Calculated properties

Task: estimate the DFT-r2SCAN result for K<sub>16</sub>Na<sub>16</sub>(TeSeO<sub>2</sub>)(TeO<sub>3</sub>)<sub>15</sub> (space group No. 1).
Answer: ΔE<sub>f</sub> -1.57 eV/atom

Task: estimate the DFT-r2SCAN result for barium strontium ruthenium oxide (Ba<sub>7</sub>SrRu<sub>16</sub>O<sub>48</sub>) (space group No. 162).
Answer: ΔE<sub>f</sub> -1.66 eV/atom

Q: What does DFT-r2SCAN give for MnZr<sub>3</sub>(P<sub>2</sub>O<sub>7</sub>)<sub>4</sub> (space group No. 1)?
A: The ΔE<sub>f</sub> is -2.66 eV/atom.

Task: estimate the HSE06+D3 result for HgBeTe₂ (space group #122).
Answer: ΔE<sub>f</sub> -0.31 eV/atom

Task: estimate the DFT-r2SCAN result for CaNi<sub>4</sub>Ga<sub>8</sub> intermetallic (space group No. 139).
Answer: ΔE<sub>f</sub> -0.39 eV/atom

Task: estimate the DFT-r2SCAN result for calcium iridium boride (CaIrB) (space group No. 64).
Answer: ΔE<sub>f</sub> -0.64 eV/atom

Q: What does HSE06+D3 give for ZnC<sub>4</sub>O<sub>4</sub>N<sub>6</sub>H<sub>10</sub>Cl<sub>2</sub> (space group No. 14)?
A: The ΔE<sub>f</sub> is -0.71 eV/atom.

Task: estimate the r2SCAN+rVV10 result for lead mercury oxide (Pb<sub>23</sub>HgO<sub>24</sub>) (space group No. 38).
Answer: ΔE<sub>f</sub> -1.22 eV/atom